Simulation summary

Compound & Case & Functional & Remark & Result \\
\hline
one Ga atom on free-standing monolayer graphene with a V2 defect singly H-terminated at all 4 rim sites & at the transition state for passing through & r²SCAN+rVV10 & - & distance from the sheet's mid-plane 1.37 Å; Bader charge of Ga 0.71 e; Hirshfeld moment of Ga 0.34 μB; net spin moment 1 μB; shortest Ga-C distance 2.05 Å; deformation energy of the sheet 3.64 eV \\
V (single atom) / free-standing pristine 1L 1H-WS$_2$ & at the transition state for passing through & r²SCAN+rVV10 & - & distance from the sheet's mid-plane 0.57 Å; Bader charge of V 1.14 e; Hirshfeld moment of V 0.36 μB; net spin moment 1 μB; shortest V-S distance 2.21 Å; shortest V-W distance 2.29 Å \\
single Sb atom adsorbed on a free-standing 1H-MoS$_2$ monolayer containing one substitutional Nb at one Mo site & at the transition state for passing through & r²SCAN+rVV10 & - & distance from the sheet's mid-plane 0.85 Å; Bader charge of Sb 0.79 e; Hirshfeld moment of Sb 0.00 μB; net spin moment 0 μB; shortest Sb-S distance 2.30 Å; shortest Sb-Mo distance 2.49 Å \\
Rh adatom on free-standing DV-graphene with 4 rim C atoms exchanged for O & at the transition state for passing through & r²SCAN+rVV10 & - & distance from the sheet's mid-plane 1.94 Å; Bader charge of Rh 0.38 e; shortest Rh-C distance 1.84 Å; shortest Rh-O distance 1.95 Å; deformation energy of the sheet 3.58 eV \\
single Na adatom on free-standing monolayer h-BN with one B monovacancy under 4% biaxial tensile strain & where it lands & r²SCAN+rVV10 & this method missed its lab check & distance from the sheet's mid-plane 1.66 Å \\